Calculated properties

At the G0W0@ωB97X-D3(BJ)//ωB97X-D3(BJ) level, gaseous ReO(NMe2) (name: (dimethylamido)oxorhenium) (remark: not checked against measurements) shows a binding energy of occupied level 7 (counted from the highest, with levels of like energy grouped) of 11.7 eV, a binding energy of occupied level 8 (counted from the highest, with levels of like energy grouped) of 12.1 eV, a binding energy of occupied level 9 (counted from the highest, with levels of like energy grouped) of 12.4 eV, a binding energy of occupied level 10 (counted from the highest, with levels of like energy grouped) of 12.7 eV, a binding energy of occupied level 11 (counted from the highest, with levels of like energy grouped) of 13.0 eV and a binding energy of occupied level 12 (counted from the highest, with levels of like energy grouped) of 13.8 eV.
According to G0W0@ωB97X-D3(BJ)//ωB97X-D3(BJ), gaseous BBr3(NHMe2) (name: tribromo(dimethylamine)boron) has a binding energy of occupied level 7 (counted from the highest, with levels of like energy grouped) of 14.7 eV, a binding energy of occupied level 8 (counted from the highest, with levels of like energy grouped) of 15.1 eV, a binding energy of occupied level 9 (counted from the highest, with levels of like energy grouped) of 15.5 eV, a binding energy of occupied level 10 (counted from the highest, with levels of like energy grouped) of 15.7 eV, a binding energy of occupied level 11 (counted from the highest, with levels of like energy grouped) of 17.0 eV and a binding energy of occupied level 12 (counted from the highest, with levels of like energy grouped) of 18.2 eV.
According to G0W0@ωB97X-D3(BJ)//ωB97X-D3(BJ), gaseous Hf(NMe2)(OH)3 (name: (dimethylamido)trihydroxohafnium) (remark: not checked against measurements) has a binding energy of occupied level 7 (counted from the highest, with levels of like energy grouped) of 13.6 eV, a binding energy of occupied level 8 (counted from the highest, with levels of like energy grouped) of 14.9 eV, a binding energy of occupied level 9 (counted from the highest, with levels of like energy grouped) of 15.2 eV, a binding energy of occupied level 10 (counted from the highest, with levels of like energy grouped) of 15.5 eV, a binding energy of occupied level 11 (counted from the highest, with levels of like energy grouped) of 16.3 eV and a binding energy of occupied level 12 (counted from the highest, with levels of like energy grouped) of 16.9 eV.
According to G0W0@ωB97X-D3(BJ)//ωB97X-D3(BJ), gaseous GeFCl (name: chlorofluorogermylene) has a binding energy of occupied level 7 (counted from the highest, with levels of like energy grouped) of 18.2 eV.
According to G0W0@ωB97X-D3(BJ)//ωB97X-D3(BJ), gaseous HfF2(OH) (name: difluoro(hydroxo)hafnium) (remark: not checked against measurements) has a binding energy of occupied level 7 (counted from the highest, with levels of like energy grouped) of 30.8 eV, a binding energy of occupied level 8 (counted from the highest, with levels of like energy grouped) of 34.9 eV and a binding energy of occupied level 9 (counted from the highest, with levels of like energy grouped) of 35.5 eV.
At the G0W0@ωB97X-D3(BJ)//ωB97X-D3(BJ) level, gaseous BMe3(NHMe2) (name: (dimethylamine)trimethylboron) shows a binding energy of occupied level 7 (counted from the highest, with levels of like energy grouped) of 14.4 eV, a binding energy of occupied level 8 (counted from the highest, with levels of like energy grouped) of 14.7 eV, a binding energy of occupied level 9 (counted from the highest, with levels of like energy grouped) of 15.0 eV, a binding energy of occupied level 10 (counted from the highest, with levels of like energy grouped) of 16.2 eV, a binding energy of occupied level 11 (counted from the highest, with levels of like energy grouped) of 17.2 eV and a binding energy of occupied level 12 (counted from the highest, with levels of like energy grouped) of 18.1 eV.
According to G0W0@ωB97X-D3(BJ)//ωB97X-D3(BJ), gaseous SiHFClBr (name: bromochlorofluorosilane) has a binding energy of occupied level 7 (counted from the highest, with levels of like energy grouped) of 16.9 eV and a binding energy of occupied level 8 (counted from the highest, with levels of like energy grouped) of 19.4 eV.
According to G0W0@ωB97X-D3(BJ)//ωB97X-D3(BJ), gaseous RhH(CO)3 (name: tricarbonylhydridorhodium) (remark: not checked against measurements) has a binding energy of occupied level 7 (counted from the highest, with levels of like energy grouped) of 16.4 eV, a binding energy of occupied level 8 (counted from the highest, with levels of like energy grouped) of 16.6 eV, a binding energy of occupied level 9 (counted from the highest, with levels of like energy grouped) of 17.1 eV, a binding energy of occupied level 10 (counted from the highest, with levels of like energy grouped) of 19.4 eV, a binding energy of occupied level 11 (counted from the highest, with levels of like energy grouped) of 19.7 eV and a binding energy of occupied level 12 (counted from the highest, with levels of like energy grouped) of 35.5 eV.
At the G0W0@ωB97X-D3(BJ)//ωB97X-D3(BJ) level, gaseous BCpMe2 (name: (cyclopentadienyl)dimethylborane) shows a binding energy of occupied level 7 (counted from the highest, with levels of like energy grouped) of 13.5 eV, a binding energy of occupied level 8 (counted from the highest, with levels of like energy grouped) of 13.9 eV, a binding energy of occupied level 9 (counted from the highest, with levels of like energy grouped) of 14.3 eV, a binding energy of occupied level 10 (counted from the highest, with levels of like energy grouped) of 14.6 eV, a binding energy of occupied level 11 (counted from the highest, with levels of like energy grouped) of 15.4 eV and a binding energy of occupied level 12 (counted from the highest, with levels of like energy grouped) of 17.2 eV.
According to G0W0@ωB97X-D3(BJ)//ωB97X-D3(BJ), gaseous ScCl3(NMe3) (name: trichloro(trimethylamine)scandium) (remark: not checked against measurements) has a binding energy of occupied level 7 (counted from the highest, with levels of like energy grouped) of 14.4 eV, a binding energy of occupied level 8 (counted from the highest, with levels of like energy grouped) of 14.6 eV, a binding energy of occupied level 9 (counted from the highest, with levels of like energy grouped) of 15.5 eV, a binding energy of occupied level 10 (counted from the highest, with levels of like energy grouped) of 17.4 eV, a binding energy of occupied level 11 (counted from the highest, with levels of like energy grouped) of 17.8 eV and a binding energy of occupied level 12 (counted from the highest, with levels of like energy grouped) of 21.3 eV.
At the G0W0@ωB97X-D3(BJ)//ωB97X-D3(BJ) level, gaseous TaCl4(hfac) (name: tetrachloro(hexafluoroacetylacetonato)tantalum) (remark: not checked against measurements) shows a binding energy of occupied level 7 (counted from the highest, with levels of like energy grouped) of 12.9 eV, a binding energy of occupied level 8 (counted from the highest, with levels of like energy grouped) of 13.2 eV, a binding energy of occupied level 9 (counted from the highest, with levels of like energy grouped) of 13.4 eV, a binding energy of occupied level 10 (counted from the highest, with levels of like energy grouped) of 13.7 eV, a binding energy of occupied level 11 (counted from the highest, with levels of like energy grouped) of 14.0 eV and a binding energy of occupied level 12 (counted from the highest, with levels of like energy grouped) of 14.1 eV.
At the G0W0@ωB97X-D3(BJ)//ωB97X-D3(BJ) level, gaseous PtO3 (name: platinum trioxide) (remark: not checked against measurements) shows a binding energy of occupied level 7 (counted from the highest, with levels of like energy grouped) of 13.7 eV, a binding energy of occupied level 8 (counted from the highest, with levels of like energy grouped) of 14.5 eV, a binding energy of occupied level 9 (counted from the highest, with levels of like energy grouped) of 15.7 eV, a binding energy of occupied level 10 (counted from the highest, with levels of like energy grouped) of 16.2 eV, a binding energy of occupied level 11 (counted from the highest, with levels of like energy grouped) of 16.7 eV and a binding energy of occupied level 12 (counted from the highest, with levels of like energy grouped) of 17.4 eV.
At the G0W0@ωB97X-D3(BJ)//ωB97X-D3(BJ) level, gaseous HfF4(thf) (name: tetrafluoro(tetrahydrofuran)hafnium) (remark: not checked against measurements) shows a binding energy of occupied level 7 (counted from the highest, with levels of like energy grouped) of 14.3 eV, a binding energy of occupied level 8 (counted from the highest, with levels of like energy grouped) of 14.5 eV, a binding energy of occupied level 9 (counted from the highest, with levels of like energy grouped) of 15.1 eV, a binding energy of occupied level 10 (counted from the highest, with levels of like energy grouped) of 15.5 eV, a binding energy of occupied level 11 (counted from the highest, with levels of like energy grouped) of 15.5 eV and a binding energy of occupied level 12 (counted from the highest, with levels of like energy grouped) of 16.1 eV.
According to G0W0@ωB97X-D3(BJ)//ωB97X-D3(BJ), gaseous TaOCl (name: chlorooxotantalum) (remark: not checked against measurements; a ground state's spin is unsure; spin-contaminated; lacks the spin-orbit correction) has a binding energy of occupied level 7 (counted from the highest, with levels of like energy grouped) of 25.1 eV and a binding energy of occupied level 8 (counted from the highest, with levels of like energy grouped) of 27.9 eV.
According to G0W0@ωB97X-D3(BJ)//ωB97X-D3(BJ), gaseous Ge(dmamp) (name: (1-dimethylamino-2-methyl-2-propoxo)germanium) (remark: not checked against measurements) has a binding energy of occupied level 7 (counted from the highest, with levels of like energy grouped) of 11.7 eV, a binding energy of occupied level 8 (counted from the highest, with levels of like energy grouped) of 11.9 eV, a binding energy of occupied level 9 (counted from the highest, with levels of like energy grouped) of 12.4 eV, a binding energy of occupied level 10 (counted from the highest, with levels of like energy grouped) of 12.5 eV, a binding energy of occupied level 11 (counted from the highest, with levels of like energy grouped) of 13.1 eV and a binding energy of occupied level 12 (counted from the highest, with levels of like energy grouped) of 13.7 eV.
According to G0W0@ωB97X-D3(BJ)//ωB97X-D3(BJ), gaseous Hf(EtCp)(NMe2)2 (name: bis(dimethylamido)(ethylcyclopentadienyl)hafnium) (remark: not checked against measurements) has a binding energy of occupied level 7 (counted from the highest, with levels of like energy grouped) of 12.2 eV, a binding energy of occupied level 8 (counted from the highest, with levels of like energy grouped) of 12.6 eV, a binding energy of occupied level 9 (counted from the highest, with levels of like energy grouped) of 12.8 eV, a binding energy of occupied level 10 (counted from the highest, with levels of like energy grouped) of 13.1 eV, a binding energy of occupied level 11 (counted from the highest, with levels of like energy grouped) of 13.5 eV and a binding energy of occupied level 12 (counted from the highest, with levels of like energy grouped) of 13.5 eV.